Simulation summary

Calculations on Na<sub>4</sub>MgSiGeSe<sub>6</sub> in #1 with LAK (remark: doubtful: it includes the strain energy of another functional's geometry) yield an energy of mixing from Na4MgSi2Se6 and Na4MgGe2Se6 in the C2 structure of -0.549 meV/atom.